Simulation summary

formula & symmetry & theory & remark & energy relative to the Cc phase [meV/atom] \\
\hline
CO2 & Fm-3m & SevenNet-l3i5 (machine-learned potential) & - & 2866 \\
copper germanium telluride & Imm2, orthorhombic & GAM & doubtful: it includes the strain energy of another functional's geometry & -2.55 \\